First-principles data

clean Ru(0001) surface, HfCl4 adsorbed on a full inhibitor layer of acetone (bound by acetone → C3H5O* + ½ H2; 4.4 per nm²), 1.57 nm² cell
functional: transition-state theory on r2SCAN+rVV10
remark: not checked against measurements; it binds more strongly between the inhibitors; rates may be too high at low temperature; the inhibitors move aside, over an unknown barrier; with estimated vibrations
E_a(molecular desorption, 250 °C) in the Arrhenius rate law: 0.64 eV
log10 of the desorption prefactor of the molecularly adsorbed species in s⁻¹ at 250 °C: 17.6
lg(k_des/s⁻¹), molecular desorption, T = 150 °C: 10.0
lg(k_des/s⁻¹), molecular desorption, T = 250 °C: 11.4
lg(k_des/s⁻¹), molecular desorption, T = 350 °C: 12.4